Simulation summary

We ran PBEsol on N at the Σ5 (310)[001] symmetric tilt grain boundary in bcc W (1.26 solute atoms per nm²) (remark: the same calculation in r2SCAN missed its lab check) and found that its E_seg at the most stable site (reference: most stable site in bulk W, negative = bound) is -2.38 eV.
When an interstitial hydrogen atom neighboring germanium at the lanthanum position in A-lanthanum oxide (charge +2, atom: Ge with 4 O at 1.77 to 1.80 Å, part of the defect) is calculated with PBEsol ΔSCF on r2SCAN geometries (remark: such values missed their lab check), the Ge 2p core-level binding energy shift relative to substitutional Ge on the La site in charge state +1 is 0.10 eV.
When the reaction Ru(dmbd)(CO)3* → Ru(dmbd)(CO)2* + CO* on Ru(10-15) precovered with 5.9 CO per nm² (1.69 nm² cell, dmbd: 2,3-dimethylbutadiene) is calculated with r2SCAN+rVV10//rev-vdW-DF2 (remark: the same calculation in rev-vdW-DF2 missed its lab check on clean surfaces' barriers; no saddle, and the path may rise further), the energy barrier of the proposed pathway from the adsorbed reactant is 0.39 eV.
We ran LDA + Kubo-Greenwood on PBEsol geometries on randomly placed La vacancies in LaSi2 (I41/amd) (6.2 per 100 lattice sites, or 19% of the La sites, atoms at rest, averaged over directions) (remark: from only two cells) and found that its ρ_0 is 55.8 uOhm cm and its ρ_res/c (c = defect concentration) is 8.9 μΩ cm per % of sites.
When Y on Hf's site next to interstitial H in HfO2 (Pca21) (charge 0, C1 symmetry, local vibrational mode: the highest of 2, mainly a stretch of O-H) is calculated with r2SCAN, the Δω_harm (H→D at the defect) is -979.9 1/cm, the harmonic isotopic frequency ratio ω_H/ω_D (D substituted for the H atom of the defect) is 1.376 and the Δω_harm (¹⁶O → ¹⁸O at an O site 0.97 Å from the defect H) is -11.1 1/cm.
When the reaction Ge-H* + SiH2(NEt2)2 → Ge-SiH2(NEt2)* + HNEt2 (ligand exchange on a hydrogen-ended surface) on Ge(100)-(2×1):H, one H per surface dimer atom (1.28 nm² cell) is calculated with rev-vdW-DF2//r2SCAN+rVV10 (remark: not checked against measurements), the ΔE_ads before reaction (negative if bound) is -0.58 eV, the overall reaction energy, from separated reactants to separated products is -0.13 eV, the ΔE_rxn from the separated reactants to the adsorbed products, prior to desorption is -0.37 eV and the product desorption energy is 0.24 eV.
When vanadium at the silicon position neighboring gallium at the silicon position in 4H-silicon carbide (P6_3mc, #186) (on the hexagonal site of Si and the quasi-cubic site of Si, net spin 0 μB at charge 0 and 1 μB at charge -1) is calculated with DD-r2SCAN, the mass-weighted lattice relaxation ΔQ between the 0 and -1 charge states is 0.63 amu^½ Å and the maximum ionic displacement between the 0 and -1 charge states is 0.07 Å.
When the reaction AsH3(g) → AsH2* + H* (dissociative adsorption; AsH2 goes to the In atom and H to the Sb atom) at two bonded surface atoms (bare In and bare Sb) on InSb(110) clean surface (1.80 nm² cell) is calculated with RPBE//r2SCAN+rVV10 (remark: not checked against measurements), the ΔE_ads before reaction (negative if bound) is -0.04 eV, the overall reaction energy, from the separated reactants to the product is 0.34 eV and the ΔE_rxn from the separated reactants to the product, at the most favourable site found is 0.04 eV.
We ran a mean-field microkinetic model on optB88-vdW//rev-vdW-DF2 (worse than guessing on published processes) on the thermal ALD cycle Ni(CH2CHCH2)2 → purge → AlCl3 → purge → H2 → purge for Ni2Al3 on the Al-terminated (10-11) surface of Ni2Al3 (doses: 10 Pa for 2 s then 100 Pa for 10 s then 100 Pa for 10 s, with 5 s purges) (remark: this model missed its lab check; growth from the precursor alone may be false; the precursor already loosens a ligand as it lands; the model has no sink for the precursor's carbon, so any that stays limits growth; saturation is unsure, as dense layers rebuild the surface; no growth of Ni2Al3, with solid C favoured; that may be false, as this functional puts deposition too far uphill) and found that its net growth per cycle (GPC) of Al at 100 °C is 0.00 atoms/nm², its net growth per cycle (GPC) of Ni at 100 °C is 0.00 atoms/nm², its net growth per cycle (GPC) of Al at 300 °C is 0.00 atoms/nm² and its net growth per cycle (GPC) of Ni at 300 °C is 0.0068 atoms/nm².
We ran PBEsol on F randomly substituted for Si in nickel monosilicide (NiSi) (Pnma, #62) (3.1 per 100 lattice sites, or 6% of the Si sites) (remark: a cell changed shape, which a film might not allow) and found that its density is 6.04 g/cc and its volume dilatation referred to a perfect lattice of as many sites (uncertain by no less than 0.5 percentage points) is 0.1 %.
When a Ga atom (bonded to 5 O; 2.52 Å from the defect) at interstitial H (charge -1; as a hydroxyl; nearest metals Ga at 2.2 Å, Zn at 2.5 Å, Ga at 2.5 Å, Ga at 2.7 Å and Ga at 3.1 Å) in a-Ga-Zn-O (cation ratio Ga:Zn = 5:1) is calculated with HSE06 on r2SCAN geometries (remark: such values missed their lab check; a learned potential made the glass; metals trap two of the electrons; includes a lasting rearrangement of the glass), the ⁷¹Ga quadrupolar coupling constant C_Q is -23.2 MHz.
We ran rev-vdW-DF2 on an ordered monolayer of the phosphonic acid C6H7O3P (R-PO(OH)2 → RPO3* + H2, R = phenyl) on Au(111) (clean surface) (3.92 molecules per nm², 2 per cell) (remark: this kind of calculation missed its lab check; such changes were mostly too negative; without the herringbone reconstruction) and found that its ΔWF upon coating is -0.20 eV.
When InGaZnO4 (R3m) with [La_Zn] = 7.7×10²⁰ cm⁻³ (6.25% of all Zn sites) (crystal with Ga and Zn in separate layers, periodic array of neutral dopants, at the undoped r2SCAN lattice, no spin-orbit coupling) is calculated with LAK on r2SCAN geometries (remark: not checked against measurements), the v_doped/v_undoped (band velocity at the Fermi surface, supercell folding corrected) is 0.98, the unfolded spectral weight at the Fermi wave vector k_F is 97 %, the contribution of lanthanum orbitals to the band on the Fermi surface (FS) is 0.6 % and the wavefunction weight of the undoped band on the replaced atom at k_F is 0.5 %.
We ran r2SCAN on GaN (P63mc) with B on 2.78% of the Ga sites (1.2×10²¹ cm⁻³) (periodic array of neutral dopants, at the undoped r2SCAN lattice) (remark: not checked against measurements) and found that its mean linear eigenstrain of the cell is -0.516 %, its c-axis lattice strain upon cell relaxation is -0.526 %, its in-plane lattice strain (⊥ c) on relaxing the cell is -0.512 %, its doping-induced linear strain coefficient β (ε = βN) is -4.23 Å³ and its calculated band gap change due to dopant-induced lattice strain alone is 0.104 eV.
We ran r2SCAN ΔSCF on r2SCAN+rVV10 geometries on an N atom (bonded to C and Mo) of intact adsorbed Mo(NtBu)2(NMe2)2 on adsorbate-free Cu (111) facet (coverage 0.67 per nm²) (remark: not checked against measurements; a charge-transfer final state, so the main line may lie higher) and found that its core-level N 1s binding-energy shift (relative to N bonded to C and Mo in gaseous Mo(NtBu)2(NMe2)2, after adding the adsorbate-free surface's work function) is 0.02 eV and its final-state (screening) part of the N 1s shift (relative to N bonded to C and Mo in gaseous Mo(NtBu)2(NMe2)2, after adding the adsorbate-free surface's work function) is -2.17 eV.
We ran PBEsol ΔSCF on r2SCAN+rVV10 geometries on an Al atom (bonded to C and 2 Cl, and to 2 Mo of the surface) of intact adsorbed AlMeCl2 on bare Mo(110) (coverage 0.89 per nm²) (remark: not checked against measurements; at best metastable, as a reacted form is lower) and found that its core-level Al 2p3/2 binding-energy shift (relative to Al bonded to C and 2 Cl in gaseous AlMeCl2, after adding the adsorbate-free surface's work function) is -3.48 eV.
We ran BEEF-vdW on rev-vdW-DF2 geometries on an ordered monolayer of the carboxylic acid C11H5F17O2 (R-COOH → RCOO* + H*, R = 1H,1H,2H,2H-perfluorodecyl, H* on a surface anion) on pristine (001) facet of monoclinic-phase ZrO2 (1.86 molecules per nm², 1 per cell) (remark: not checked against measurements; the surface may rebuild to a lower form; includes a rearrangement of the surface) and found that its energy change per molecule on reaction of the gas with the uncoated surface (negative if energy is released) is -2.74 eV.
We ran PBEsol on a single Sn adatom on Mg(0001) (remark: the same calculation in r2SCAN+rVV10 missed its lab check on metal adatoms) and found that its E_ad, free-atom reference (negative for exothermic adsorption) is -3.143 eV.
When an O atom (bonded to 2 Ga and 1 Zn; 3.80 Å from the defect) at an O vacancy (charge +2; the missing O was bonded to 2 Ga and 1 Zn; nearest metals Zn at 1.7 Å, Ga at 2.2 Å, Ga at 2.6 Å, Ga at 3.1 Å and Zn at 3.1 Å) in a-Ga-Zn-O (cation ratio Ga:Zn = 2:1) is calculated with r2SCAN (remark: not checked against measurements; a learned potential made the glass; includes a lasting rearrangement of the glass; without the cell's charged background, about 0.2 eV higher per unit of positive charge; with the core hole its sign may differ), the initial-state O 1s core-level binding energy shift relative to the O average in the defect-free film is -0.14 eV and the defect-induced initial-state shift in the O 1s binding energy of the same atom is -0.48 eV.
When a free-standing 1.83 nm thick (100) film of Al2Sc (Fd-3m) (19 atomic layers, both faces Al-terminated, 300 K, current along the more conductive in-plane <110> axis) is calculated with r2SCAN (remark: not checked against measurements), the G_ball/W is 8.50 G₀/nm, the ballistic conductance per unit cross-sectional area is 0.360 ×10¹⁵ S/m², the bulk-normalized ballistic conductance per area is 0.663 and the σ/σ_bulk in the constant relaxation time approximation with τ = τ_bulk is 0.465.
When the gas-phase TS for protolytic formation of Mo(CH3O)3F3 from Mo(CH3O)2F4 and CH3OH with release of HF (singlet path) is calculated with ωB97X-D3(BJ), the modulus of the imaginary frequency ω‡ is 329 1/cm and the sum of Hirshfeld charges on the atoms of the first reactant is -0.01 e.
We ran PBEsol on polar orthorhombic HfO2 (space group Pca2_1) with 9.38% of the cations replaced by La and 9.38% by V (stress-free, one quasi-random Hf26La3V3O64 cell, single domain, axis 1 the long one and 3 along the polarization as counted from fluorite) (remark: not checked against measurements; the polar phase is strongly distorted) and found that its piezoelectric strain coefficient d33 is -6.5 pm/V, its piezoelectric strain coefficient d31 is -48.2 pm/V, its piezoelectric strain coefficient d32 is -3.7 pm/V, its piezoelectric strain coefficient d15 is -34.6 pm/V, its piezoelectric strain coefficient d24 is 11.9 pm/V and its d33,f of a substrate-clamped film along the c axis is -10.27 pm/V.
When the reaction La-O + CH3OH → La-OCH3 + H-O of one molecule with one La-O bond in amorphous-phase LaAlO3 (at one 2.64 Å bond picked as typical, with the attacked La bonded to 7 O, and the leaving O to 2 Al and 1 La at angles of 92° and 113° to the bond, before the molecule comes) is calculated with r2SCAN+rVV10 (remark: a learned potential made the glass), the Bader charge on the attacked La atom is 2.14 e and the atoms-in-molecules (AIM) net charge of the leaving oxygen is -1.63 e.
When the bond-breaking step that turns adsorbed SiCl2F2 into adsorbed SiClF2 plus chlorine adatom on Co/Si-terminated CoSi2(110) is calculated with harmonic transition-state theory on RPBE//rev-vdW-DF2 (remark: the reactant is unbound in this method, so this means little), the log10(k_f/s⁻¹) at 200 °C is 2.4, the log10(k_f/s⁻¹) at 300 °C is 4.1 and the log10(k_f/s⁻¹) at 400 °C is 5.2.
We ran HSE06 on r2SCAN geometries on an In atom (bonded to 5 O at 2.03 to 2.32 Å) in amorphous In2O3 (defect-free, quenched sample 7) (remark: such values missed their lab check, which had only other elements; a learned potential made the glass) and found that its ¹¹⁵In quadrupolar coupling constant C_Q is -261 MHz.
When the gas-phase dissociative ionization e⁻ + CoCp(CO)(thf) → CoCp(CO)⁺ + THF + 2 e⁻ (thf: tetrahydrofuran) is calculated with PBE0-D3(BJ)//ωB97X-D3(BJ) (remark: not checked against measurements; a ground state's spin is unsure), the thermodynamic threshold energy at 0 K is 7.71 eV.
We ran PBEsol on the band of the bend of CH bonded to two C and Hf (the highest in wavenumber of 4 such; 2 modes per cell) at the reacting site after the step O-H* + Hf(MeCp)2Me(OMe) → O-Hf(MeCp)2Me* + MeOH on α-cristobalite SiO2(101) slab bearing 4.9 single silanols (≡Si-OH) per square nanometer of surface (1.6 nm² cell) (remark: not checked against measurements; the product may have lower forms; rough, from few k-points) and found that its IR band intensity per simulation cell (sum over both field directions parallel to the surface) is 4.3 km/mol.
We ran HSE06-D3(BJ)//r2SCAN+rVV10 on the reaction Si2H5* → SiH2* + SiH3* (decomposition of an adsorbed fragment; the group's SiH3 moves to a surface Ge atom that is three or more bonds from its site, and its Si atom bonds to a surface Ge atom that is two bonds from its site) at the two atoms of one dimer (Ge-Si2H5 and Ge-H) on Ge-terminated Si(001)-(2×1), clean apart from the reaction site, with Ge as the top atomic layer (2.36 nm² cell) (remark: not checked against measurements; the reference surface relaxed to a lower form) and found that its energy of reaction to the product, lowest-energy site found is -0.40 eV.
We ran PBEsol on polar orthorhombic HfO2 (space group Pca2_1) with 6.25% of the cations replaced by Al and 3.12% by W (stress-free, one quasi-random Hf29Al2WO64 cell, uniform polarization reversal through the tetragonal structure) (remark: the same calculation in r2SCAN+rVV10 missed its lab check; the tetragonal structure is distorted; real films switch at far lower fields) and found that its E_c,int from the path's maximum slope, forward direction is 10.4 MV/cm and its backward-switching intrinsic E_c, from the steepest gradient of the energy–polarization path is 12.2 MV/cm.
We ran CCSD(T)//ωB97X-D3(BJ) on the gas-phase dissociative electron attachment e⁻ + TiCl4(NCMe) → TiCl3(NCMe)⁻ (rearranged) + Cl (NCMe: acetonitrile) (remark: not checked against measurements; some of this molecule's thresholds have a large triples correction) and found that its thermodynamic threshold energy at 0 K is 0.72 eV.
When a Ga atom (bonded to 4 O; 3.71 Å from the defect) at interstitial H (charge -1; as a hydroxyl; nearest metals Ga at 2.4 Å, Zn at 2.6 Å, In at 2.8 Å, Ga at 3.0 Å and Ga at 3.1 Å) in amorphous indium gallium zinc oxide with an atomic ratio of In:Ga:Zn = 2:3:1 is calculated with r2SCAN (remark: not checked against measurements; a learned potential made the glass; metals trap two of the electrons, and in HSE06 such forms are almost never as stable as charge +1; includes a lasting rearrangement of the glass; without the cell's charged background, about 0.2 eV higher per unit of positive charge; with the core hole its sign may differ), the initial-state Ga 1s core-level binding energy shift relative to the Ga average in the defect-free film is 0.09 eV and the defect-induced initial-state shift in the Ga 1s binding energy of the same atom is -0.26 eV.
When an ordered monolayer of the alcohol C12H26O (R-OH → RO* + ½ H2, R = dodecyl) on pristine RuAl(110) (3.99 molecules per nm², 1 per cell) is calculated with BEEF-vdW on rev-vdW-DF2 geometries (remark: not checked against measurements; r2SCAN+rVV10's magnetism here may be an artefact), the energy change per molecule on reaction of the gas with the uncoated surface (negative if energy is released) is -1.59 eV and the bare-substrate work function is 4.90 eV.